{"compound": "clean (010)-oriented NiSi surface (Pnma convention, b shorter than a and c)", "system": "surface Ni atom (bonded to H and 4 Si, and to Al of the adsorbate; 0.2 Å above the adsorbate-free surface's top heavy atom) beside intact adsorbed AlH3(NMe3), coverage 0.89 × 10¹⁴ cm⁻²", "method": "PBEsol ΔSCF on r²SCAN+rVV10 geometries", "remark": "its lab check passed, but had no case like this; the thin slab distorts; the surface is metastable, as it has a lower form; at best metastable, as a reacted form is lower", "XPS chemical shift of Ni 2p3/2 from the substrate component [eV]": -0.27}